Cd₃In (P4/mmm), under +0.8% of biaxial strain in the (001) plane by GGA-PBEsol → lattice parameter along the a axis 4.482 Å, unit-cell parameter c 4.406 Å
La₂Cu₆P₃ (P31m) by r²SCAN → lattice parameter along the a axis 7.223 Å, unit-cell parameter c 3.997 Å